{"compound": "15R-ZnS", "space_group": "R3m", "system": "(10-14) surface, ending in Zn over S, from the bulk band edges", "method": "HSE06", "ionization potential (IP) [eV]": 6.62, "measured": "ZnS (phase not stated): ionisation energy 7.5 eV"}
{"compound": "Ga4As3P", "space_group": "P-43m", "system": "(110) surface, ending in Ga2As2 over Ga2AsP, from the bulk band edges", "method": "r2SCAN", "ionization potential (IP) [eV]": 5.20}